At the r2SCAN+rVV10 level, Na₂AgAlP₂ [Ibam, #72] shows a magnetization M of 0.0 μ_B/atom.
At the the study of a defect (r2SCAN, against HSE06's band edges) level, Ag at an interstitial site in wolframite-type MgMoO₄ shows a defect formation energy at mid-gap under the most favorable growth conditions of 3.18 eV and an interstitial E_f at E_F = E_g/2 (elemental chemical potential) of 3.18 eV.
At the DFT (r2SCAN) level, Nb5GaSn2 [I4/mcm] shows a ΔH_f of -0.3 eV atom⁻¹.
At the hybrid DFT (HSE06) level, InV₃O₉ [C2/c, #15] shows a calculated minimum direct band gap of 4.36 eV, a crystallographic density D_x of 3.09 g cm⁻³ and a signed distance to the hull of all other phases (positive above) of -29 meV atom⁻¹.
At the r2SCAN+rVV10 level, NbSe2Cl2 [P-1] shows a K_0 of 30 GPa.
According to HSE06, of the electrons alone, at long wavelengths, ordered In₀.₅Ga₁.₅O₃ [P1̄, #2] has a RI of 1.905 and an optical anisotropy Δn of 0.054.
According to DFT (r2SCAN), FeAl [P4/mmm, #123] has a rigidity modulus of 58 GPa and a Young's modulus of 148 GPa. Experiment gives FeAl (ordered bcc, Pm-3m) a Young's modulus of 263 GPa.
At the DFT (r2SCAN) level, FeCo₃Al₂ [P3̄m1, #164] shows a maximum local magnetic moment of 2.90 μ_B, a saturation magnetization of 0.88 T, an abs((N_↑ − N_↓)/(N_↑ + N_↓)) at E_F of 29 % and an energy of the lowest non-ferromagnetic order relative to the ferromagnetic state of 59 meV per magnetic atom.
At the r2SCAN+rVV10 level, Bi7FeSb24S48 [P1] (remark: the magnetic order is undecided) shows a maximum local magnetic moment of 3.64 μ_B, a saturation magnetization of 0.03 T and an energy of the lowest non-ferromagnetic order relative to the ferromagnetic state of 0.0 meV per magnetic atom.
According to HSEsol, alpha-RbN₃ has a ΔH_f of -0.1 eV atom⁻¹. Measurements on it find a formation enthalpy of -0.29 kJ/mol, or -0.000751 eV/atom.
At the DFT (r2SCAN) level, Li₂Tb₂Ni₁₅ [R3̄m, #166] (remark: 4f moments left out) shows a maximum local magnetic moment of 0.54 μ_B, a saturation magnetization of 0.32 T, an abs((N_↑ − N_↓)/(N_↑ + N_↓)) at E_F of 62 % and an energy of the lowest non-ferromagnetic order relative to the ferromagnetic state of 27 meV per magnetic atom.
According to r2SCAN+U, the (100) facet of cubic ZrV₂O₇ [Pa3̄, #205] (on: anion) has an adsorption energy of atomic hydrogen on a surface anion of -0.34 eV.